orthorhombic Ag7Al (space group #47) by r2SCAN meta-GGA → K0 107 GPa
monoclinic Ti4PbSiN2 (space group #10) by DFT (PBEsol) → K0 153 GPa
tetragonal RhNi3Pd2 (space group #123) by MACE-MPA-0 (machine-learned potential) → K0 187 GPa
trigonal ScHf3C2S2 (space group #156) by MACE-MPA-0 (machine-learned potential) → K0 162 GPa
orthorhombic CaYIr2Ga (space group #44) by MACE-MPA-0 (machine-learned potential) → K0 105 GPa
orthorhombic Ta11Mn (space group #65) by MACE-MPA-0 (machine-learned potential) → K0 216 GPa
Na3Zn (space group Fm-3m) by PET-OMAD-S (machine-learned potential) → K0 13 GPa
triclinic CsPH (space group #1) by r2SCAN meta-GGA → K0 10 GPa
GaSbO4 (space group Pnc2) by PET-OMat-S (machine-learned potential) → K0 178 GPa
HfSnS2Se2 (space group Cm) by optB88-vdW → K0 31 GPa
monoclinic Ta2As2P (space group #8) by PET-OMat-S (machine-learned potential) → K0 116 GPa
VSnSe2Te2 (space group P2/m) by rVV10 (remark: not the ground state) → K0 36 GPa
tetragonal MnZn (space group #123), keeping the MnAl lattice by r2SCAN meta-GGA → K0 48 GPa
Ba6Bi3N2 (space group I4/mmm) by MACE-MPA-0 (machine-learned potential) → K0 16 GPa
Cs3Rb2AuSbP (space group R3m) by PET-OMAD-S (machine-learned potential) → K0 17 GPa
rhombohedral Y4PdCu2Zn (space group #166) by r2SCAN meta-GGA → K0 77 GPa
rhombohedral PtAgSn6 (space group #148) by DFT (PBEsol) → K0 65 GPa
tetragonal Ba5CuZn4 (space group #123) by r2SCAN meta-GGA → K0 23 GPa
BiGaCl6 (space group R-3), on the lattice of BiAlCl6 by DFT (PBEsol) → K0 32 GPa
tetragonal Sr3Ge2O7 (space group #139) by SevenNet-0 (machine-learned potential) → K0 127 GPa
Hf2FeCoNi2GaAl (space group Pmm2) by SevenNet-0 (machine-learned potential) → K0 161 GPa
Y3Ru2Zn4 (space group C2/m) by DFT (PBEsol) → K0 85 GPa
trigonal MoCrGaC (space group #164) by r2SCAN meta-GGA → K0 198 GPa
tetragonal YCoOsGe2 (space group #119) by MACE-MPA-0 (machine-learned potential) → K0 129 GPa